Computed values

Li1 N4 Sc2 Ta1 (Fmm2); r2SCAN; nearest neighbours (Ta–N): 2.00 Å; nearest neighbours (Li–N): 2.17 Å; nearest neighbours (Sc–N): 2.18 Å
Au6 Ga2 Sr1 (C2/m); r2SCAN; nearest neighbours (Au–Ga): 2.63 Å; nearest neighbours (Sr–Au): 3.34 Å
Mg6 N1 Sb2 (Fm-3m); r2SCAN; nearest neighbours (Mg–N): 2.16 Å; nearest neighbours (Mg–Sb): 3.14 Å
NaTcF6 (R-3); r2SCAN; nearest neighbours (Tc–F): 1.88 Å; nearest neighbours (Na–F): 2.28 Å